Calculated properties

When GaB4O6N (P6_3mc) is calculated with r²SCAN, the net magnetic moment μ is 0.00 μ_B/atom.